With PBEsol on HSE06 geometries, we obtain for a lattice vacancy next to a substitutional Bi impurity in α-germanium (at the measured lattice, charge 0, spin 1/2, about Cs symmetry, nucleus: Ge with 4 Ge at 2.45 to 2.48 Å, 4.2 Å from the atom with the most spin, mean of 2 alike) (remark: probably depends on the cell's size; sensitive to the k-mesh) an integrated spin magnetization in the atom's Voronoi volume of 0.018 electrons.
With DFT-HSE06, we obtain for a Si dangling bond with three Si back-bonds in the near-interface region of Si(001) covered by Al2O3 (0.5 Å into the Si from interface 2, the lower (001) face of Si against Al2O3, total charge 0, reaction: Si-H + H2O → Si-OH + H2) (remark: one path at one site in one model; the reactants have a lower arrangement; not checked against measurements) an energy of the initial state with respect to a lone neutral passivated site and a free H2O molecule of -0.16 eV.
Calculations on vanadium on Mo's site beside O on S's site in free-standing monolayer 2H-MoS2 with dielectric-dependent range-separated hybrid r2SCAN (remark: a charge is only barely stable; such values missed their lab check) yield a (+/0) thermodynamic transition level above the valence band edge of 0.14 eV, a (+/0) thermodynamic transition level below the conduction band edge of 2.62 eV and a vacuum-aligned ε(+1/0) of -6.52 eV.
With DD-PBE0 on HSE06 geometries, we obtain for a Ta dopant on a Hf site next to a Sr dopant on a Hf site in HfZrO4 (HZO) [Pc, monoclinic] (polar orthorhombic phase, Hf and Zr in alternate (001) planes, charge -2, spin 1/2, about C1 symmetry, nucleus: Hf with 7 O at 2.03 to 2.26 Å, 3.75 Å from the atom with the most spin) (remark: hardly checked against measurements for such a metal; the isotropic part lacks core polarization) a ¹⁷⁷Hf isotropic hyperfine parameter a_iso of 2.52 MHz and a dipolar ¹⁷⁷Hf hyperfine coupling constant T (A∥ = a_iso + 2T) of 0.40 MHz.
With HISS, we obtain for Si-site B complexed with H in the vicinity of the interface between SiO2 and basal-plane 4H-SiC (3.7 Å into the 4H-SiC from interface 1, the Si face, (0001), of 4H-SiC against SiO2) (remark: one site in one model; not checked against measurements) an energy change on passivation with the atomic chemical potential set by H2 molecules and the Fermi level at the center of the 4H-SiC bandgap (negative if energy is released) of -0.69 eV.
With HSE06-D3(BJ)//r2SCAN+rVV10, we obtain for the reaction Mg-O-H* + AlMe3 → Mg-O-AlMe2* + CH4 (next cycle's ligand exchange; following O-H* + MgCp2 → O-Mg(C5H5)* + CpH and then O-Mg(C5H5)* + H2O → O-Mg(OH)* + CpH; the grafted Mg is bonded to two O and one OH of the surface) on α-cristobalite SiO2(101) at a hydroxyl coverage of 4.9 nm⁻² (one OH per silanol Si) (1.63 nm² cell) (remark: r2SCAN+rVV10 missed its lab check on barriers; other bonds change too; the reference surface relaxed to a lower form; the starting fragment isn't quite the equation's; the surface rearranged as it relaxed) a barrier height ΔE‡ referenced to the adsorbed reactant state of 1.19 eV.
With r2SCAN+rVV10 on rev-vdW-DF2 geometries, we obtain for an ordered monolayer of the alcohol C12H26O (R-OH → RO* + H*, R = dodecyl, H* on a surface anion) on bare rutile TiO2(110) (3.49 molecules per nm², 2 per cell) (remark: not checked against measurements; sensitive to the slab's thickness; protons moved, so the layer isn't quite the equation's product) a monolayer formation energy per molecule from the uncoated substrate and the vapor (negative values favorable) of -2.27 eV.
Calculations on a surface Cu atom (bonded to H and 9 Cu, and to Si of the adsorbate; level with the adsorbate-free surface's top heavy atom; one of 2 alike) beside intact adsorbed SiH3(NEt2) on clean Cu(111) surface (coverage 1.14 per nm²) with r2SCAN+rVV10 yield an interatomic distance between bonded Cu and H atoms of 1.63 Å, a shortest Cu–Cu bond length of 2.49 Å, a maximum Cu–Cu bond length of 2.63 Å and a bond length between surface Cu and adsorbate Si of 2.32 Å.
Calculations on an O atom (bonded to 3 Ga; to 3 Ga and 1 Zn without the defect; 2.21 Å from the defect) at an O vacancy (charge +2; the missing O was bonded to 3 In and 1 Ga; nearest metals In at 2.4 Å, In at 2.4 Å, In at 2.5 Å, Ga at 2.6 Å and Ga at 2.6 Å) in amorphous oxide with a metal composition of In:Ga:Zn = 2:3:1 with DFT-r2SCAN (remark: such values missed their lab check; a learned potential made the glass; includes a lasting rearrangement of the glass) yield a ¹⁷O QCC (C_Q) of 5.35 MHz and an asymmetry η_Q of the quadrupole coupling tensor of 0.78.
With DFT-HSE06, we obtain for a F dopant on an O site next to a F dopant on an O site in sapphire (aluminum oxide) (charge +1, spin 1/2, about C2 symmetry) (remark: this charge is never the stable one) a net unpaired spin on all aluminum atoms combined of 0.50 electrons, a net unpaired spin on all fluorine atoms combined of 0.25 electrons and a net unpaired spin on all oxygen atoms combined of 0.25 electrons.
Calculations on SiH2Cl2 adsorbate on RhSi(011) in the MnP structure type (axis setting b < a < c), Si-terminated and precovered with 8.8 Cl atoms per nm² (1.58 nm² cell) with optB88-vdW//rev-vdW-DF2 (remark: the same calculation in rev-vdW-DF2 missed its lab check on clean surfaces) yield an adsorbate binding energy (negative = attractive) of -0.44 eV.
Calculations on the N self-interstitial next to a Hf dopant on an Al site in w-aluminum nitride (charge +1, spin 1/2, about C1 symmetry, nucleus: N with 1 N at 1.34 Å, 1 Al at 1.80 Å and 1 Hf at 2.05 Å, part of the defect and with the most spin) with DFT-HSE06 yield a ¹⁴N principal hyperfine coupling constant (smallest in magnitude) of -5.24 MHz, a ¹⁴N principal hyperfine coupling constant (middle by magnitude) of -6.86 MHz, a largest-magnitude principal component of the nitrogen-14 hyperfine interaction of 82.1 MHz and a core contribution to A_iso(¹⁴N) of -29.2 MHz.
Calculations on an O atom (bonded to 1 In and 3 Zn; 2.53 Å from the defect) at an O vacancy holding two H (charge 0; as two H on metals; the missing O was bonded to 2 In and 2 Zn; nearest metals Zn at 2.1 Å, Zn at 2.1 Å, In at 2.2 Å, In at 2.8 Å and Zn at 3.2 Å) in amorphous InZnO_x (In/Zn = 1/5) with HSE06 on r2SCAN geometries (remark: such values missed their lab check; a learned potential made the glass) yield a ¹⁷O QCC (C_Q) of 2.22 MHz.
Calculations on one H2 molecule in Y2O3 (amorphous) (at one cell's bottleneck, in a ring of 4 Y and 4 O atoms, centred 1.95 Å from the nearest atom of the undisturbed glass, closest contact H to O 1.77 Å) with transition-state theory on r2SCAN+rVV10 (remark: not checked against measurements; a learned potential made the glass; for the intact gas, which may also react with the glass; uncertain by an order of magnitude or more; a real film may be far more permeable) yield a log₁₀[P/(mol m⁻¹ s⁻¹ Pa⁻¹)] (that cell, dilute gas, 25 °C) of -26.7, a log₁₀[P/(mol m⁻¹ s⁻¹ Pa⁻¹)] (that cell, dilute gas, 200 °C) of -21.9 and a log₁₀[P/(mol m⁻¹ s⁻¹ Pa⁻¹)] (that cell, dilute gas, 400 °C) of -19.4.
Calculations on a C atom (in C2H6Ga; bonded to 3 H and Ga) of the adsorbed product of the step GaMe3 → GaMe2* + Me* on clean W(110) surface (coverage 0.88 per nm²) with RPBE ΔSCF on r2SCAN+rVV10 geometries (remark: its lab check passed, but had no case like this; the product may have lower forms) yield a C 1s core-level binding energy relative to E_F (calibrated against one experimental peak) of 283.52 eV.
With DFT-r2SCAN, we obtain for an O atom (bonded to 3 In and 1 Ga; 2.91 Å from the defect) (the lower in coupling of 2 such) at an O vacancy holding one H (charge +1; as H on metal; the missing O was bonded to 4 In; nearest metals In at 2.2 Å, In at 2.4 Å, In at 2.6 Å, In at 2.7 Å and Ga at 2.9 Å) in amorphous InGaO_x (In/Ga = 3/1) (remark: such values missed their lab check; a learned potential made the glass; the sign means little, as η is near 1) a ¹⁷O QCC (C_Q) of -3.04 MHz and an asymmetry η_Q of the quadrupole coupling tensor of 0.95.
Calculations on an O atom (bonded to 3 In; 3.84 Å from the defect) at an O vacancy holding one H (charge +1; as H on metal; the missing O was bonded to 4 In; nearest metals In at 2.0 Å, In at 2.4 Å, In at 2.4 Å, In at 2.9 Å and In at 3.4 Å) in amorphous InZnO_x (In/Zn = 5/1) with HSE06 on r2SCAN geometries (remark: such values missed their lab check; a learned potential made the glass) yield a ¹⁷O QCC (C_Q) of 5.13 MHz.
Calculations on an In dopant on a Zn site next to a Cl dopant on a Se site in cubic zinc selenide (in its lowest form at each charge) with DFT-HSE06 (remark: not checked against measurements) yield a relaxation volume in charge state 0 of 12.5 Å^3, a biaxial strain coefficient of the defect formation energy ((001) plane, tensile positive), lowest value over all orientations, charge state 0 of -78 meV/%, a maximum dE_f/dε over defect orientations for biaxial tensile strain in the (001) plane, charge state 0 of 32 meV/%, a strain derivative of the defect formation energy for uniaxial stress along [110] (tensile strain positive), charge state 0, minimum over defect orientations of -45 meV/% and a strain derivative of the defect formation energy for uniaxial stress along [110] (tensile strain positive), charge state 0, maximum over defect orientations of 51 meV/%.
Calculations on the band of the wag of NH2 bonded to Hf and Si (the lower in wavenumber of 2 such; one mode per cell) at the reacting site after the step N-H* + N-Hf(NH2)3* → (N)2Hf(NH2)2* + NH3 (earlier: HfCl4 binds at N-H and loses Cl as HCl, then NH3 replaces the grafted group's Cl with NH2, releasing HCl (three times)) on β-Si3N4(0001) surface terminated with 6.0 NH2 and 6.0 NH per nm² (1.5 nm² cell) with rev-vdW-DF2 (remark: such values missed their lab check in r2SCAN+rVV10; the product may have lower forms; less sure, as it couples to atoms that were held) yield a harmonic vibrational wavenumber ν̃ of 727 cm⁻¹.
Calculations on the reactant complex of the gas-phase protolysis Co(tmeda)Cl2 + CH3CH(CH3)OH → Co(CH3CH(CH3)O)(tmeda)Cl + HCl (quartet; tmeda: tetramethylethylenediamine) with r2SCAN-D4//ωB97X-D3(BJ) (remark: not checked against measurements) yield a ΔH(298 K) relative to separated reactants of -47.3 kJ/mol.
With RPBE, we obtain for Mo diffusion along the Σ13 (31-40)[0001] symmetric tilt grain boundary in hcp Ru (remark: the same calculation in r2SCAN missed its lab check) an E_segr vs the solute in its ground-state site in bulk Ru (<0 = bound) of -0.34 eV.
Calculations on gaseous SiF3(OSiH3) (name: trifluoro(siloxy)silane) with G0W0@ωB97X-D3(BJ)//ωB97X-D3(BJ) yield a binding energy of the occupied level numbered 7 from the HOMO, degenerate sets counted once of 17.6 eV, a binding energy of the occupied level numbered 8 from the HOMO, degenerate sets counted once of 18.6 eV and a binding energy of the occupied level numbered 9 from the HOMO, degenerate sets counted once of 19.6 eV.
Calculations on a Cl atom (bonded to Ga of the surface) of reacted Cl2 (split into Cl (on N) and Cl (on Ga)) on bare GaN(10-10) (coverage 1.01 per nm²) with r2SCAN ΔSCF on r2SCAN+rVV10 geometries (remark: its lab check passed, but had no case like this; other products may be lower) yield a Cl 2p3/2 binding energy (referenced to the vacuum level of the adsorbate-free surface, calibrated to one measured line) of 203.40 eV.
With ωB97X-V, we obtain for the product complex for the gas-phase ligand-exchange reaction MoHCl4 + AlH3 → MoH2Cl3 + AlH2Cl (doublet) a r(Mo–Al) for the extra bond linking the two reactants of 2.94 Å, a Mayer bond order (MBO) of the additional Mo–Al bond linking the reactants of 0.33, a r(Mo–H) for the extra bond linking the two reactants of 1.77 Å, a Mayer bond order (MBO) of the additional Mo–H bond linking the reactants of 0.57, a r(Cl–Al) for the extra bond linking the two reactants of 2.21 Å and a Mayer bond order (MBO) of the additional Cl–Al bond linking the reactants of 0.77.
With DFT-r2SCAN, we obtain for an O atom (bonded to 1 In and 3 Zn; 2.98 Å from the defect) at an O vacancy holding one H (charge -1; as H on metal; the missing O was bonded to 2 In and 2 Zn; nearest metals In at 1.9 Å, Zn at 2.1 Å, Zn at 2.1 Å, In at 2.2 Å and Zn at 3.5 Å) in amorphous In-Zn oxide (In:Zn = 1:2) (remark: not checked against measurements; a learned potential made the glass; it may ionize in a larger cell; metals trap two of the electrons, and in HSE06 such forms are almost never as stable as charge +1; without the cell's charged background, about 0.2 eV higher per unit of positive charge; with the core hole its sign may differ) an O 1s binding energy shift in the initial-state approximation, relative to the O mean in the pristine film of -0.33 eV and a change in the atom's initial-state O 1s binding energy on introducing the defect of -0.04 eV.
With harmonic transition-state theory on r2SCAN+rVV10//rev-vdW-DF2, we obtain for Ta(CH3)3Cl2* → Ta(CH2)(CH3)2Cl2* + H* on Si-terminated TaSi2(10-12) with 11.8 Si/nm² preadsorbed (1.53 nm² cell) (remark: the same calculation in rev-vdW-DF2 missed its lab check on clean surfaces' barriers; the surface itself rearranges; only an estimate, as no saddle converged; may be too fast, as any rise to the separated fragments isn't counted) a log10 k_f(200 °C) in s⁻¹ of -0.7, a log10 k_f(300 °C) in s⁻¹ of 1.4, a log10 k_f(400 °C) in s⁻¹ of 2.9 and a log10 of the reaction probability per incident gas molecule at 300 °C of -10.5.
Calculations on interstitial hydrogen near the interfaces of a ZrO2/SiO2 bilayer dielectric on Si(001) (0.7 Å into the amorphous SiO2 from interface 1, the upper (001) face of Si against SiO2, bonded to 2 Si at charge +1, bonded to 1 Zr at charge -1, Fermi level at the VBM of Si, against H2 molecules) with DFT-r2SCAN (remark: one site in one model; its rebonding leaves an atom further out short of a bond; not checked against measurements) yield a defect formation energy in charge state 0 of 1.22 eV.
With r2SCAN with HSE06 band edges, we obtain for a Ba dopant on an Al site in monoclinic Al7BN8 [Cm, monoclinic] (an ordered alloy, on the 4b site with 4 N neighbours at a mean 1.90 Å, in the growth that favours it most, with chemical potentials relative to the elements of -1.12 eV for Ba and -2.23 eV for Al) (remark: a lower state may be missing; the host itself is unstable; the chemical potentials are unsure; not converged with the cell's size; not checked against measurements) an E_f(q = -1, E_F = E_VBM) of 7.16 eV and a defect formation energy E^f for a mid-gap Fermi level of 4.62 eV.
Calculations on CH3OH on C6H6-precovered Mo(321) (1.2 C6H6/nm²) (1.67 nm² cell) with r2SCAN+rVV10//rev-vdW-DF2 (remark: the same calculation in rev-vdW-DF2 missed its lab check on clean surfaces) yield an adsorbate binding energy (negative = attractive) of -1.08 eV.
Calculations on the removal of one surface atom as GaBr(g) on initially bare GaAs(110), after adsorbing 6.7 HBr per nm² (1.35 nm² cell) with r2SCAN+rVV10 (remark: not checked against measurements; a rebuilt layer, which a real surface needn't reach; an upper bound) yield an energy of removal at the most favourable site found, using surface ligands where any are needed of 2.40 eV.
Calculations on an In atom (neighbours O at 2.08, 2.16, 2.21, 2.25 and 2.33 Å; nearest metal Zn at 2.99 Å; 2.83 Å from the defect) at interstitial H (charge +1; as a hydroxyl; nearest metals Ga at 2.5 Å, Zn at 2.5 Å, Zn at 2.6 Å, In at 2.8 Å and Ga at 3.0 Å) in amorphous oxide with a metal composition of In:Ga:Zn = 1:2:1 with DFT-r2SCAN (remark: such values missed their lab check, which had only other elements; a learned potential made the glass) yield a ¹¹⁵In NMR quadrupolar coupling parameter C_Q of -231 MHz and an asymmetry η_Q of the quadrupole coupling tensor of 0.19.
Calculations on the reaction SiCl* + H* → HCl* + Si* on Si/Ti-terminated Ti5Si3(0001) with optB88-vdW//rev-vdW-DF2 (remark: the same calculation in rev-vdW-DF2 missed its lab check; the program warned about an electronic state; only an estimate, as no saddle converged) yield an E_a relative to separately adsorbed reactants of 2.27 eV.